Computed values

[ZnBr(H2O)5]⁺ cation in water, octahedral, spin multiplicity 1 by B3LYP-D4/C-PCM with no outer waters -> bond length from Zn to Br 2.487 Å, shortest bond length from Zn to water 2.157 Å, longest bond length from Zn to water 2.182 Å